First-principles data

- KBaHg2Sn2 (space group P-6m2): r2SCAN density 7.37 g/cm³, energy above competing phases 65 meV/atom, cohesive energy 2.16 eV/atom, states at Fermi level 0.39 per eV per atom